Compound & Space group & System & Theory & Result \\
\hline
tetragonal In$_{2}$MgLi & I4/mmm, No. 139 & wavelength: 250, thickness: 10 & DFT (PBEsol) & least plasma energy over polarisations 7.70 eV; ratio of the second-greatest to the greatest of the three principal plasma energies 1; reflectance at 250 nm 80 %; plasmonic quality −ε1/ε2 at 250 nm 3.07; lightness L* 87; redness a* 1 \\
monoclinic ZnCdGe$_{2}$O$_{6}$ & C2/c, No. 15 & - & r2SCAN meta-GGA & calculated least direct gap 2.35 eV \\